beta-carborundum, substitutional P impurity at the C site (PC), in the q = +1 charge state
functional: PBEsol (partly with r2SCAN force constants) + T-matrix
remark: not checked against measurements; the defect's scattering is probably a little low; a weak resonance can come from the cell's size
frequency of resonant phonon scattering: 6.8 THz

cubic diamond (carbon), substitutional Mg atom (MgC), +1 charge state with 3 unpaired e⁻
functional: PBEsol (partly with r2SCAN force constants) + T-matrix
remark: not checked against measurements; leaves out scattering by the defect's spin or reorientation; from a small supercell, whose images affect the defect strongly
frequency of resonant phonon scattering: 6.9 THz